DFT results

* orthorhombic Pt₁₀PbSnSi₂ in Pmmm: GGA-PBEsol lattice constant a 3.969 angstrom, lattice constant b 7.083 angstrom, cell parameter along the c axis 7.953 angstrom, ρ 17.33 g/cm3, avg. NN distance rNN 2.541 angstrom, minimum first-shell coordination distance d_min of Pb 2.871 angstrom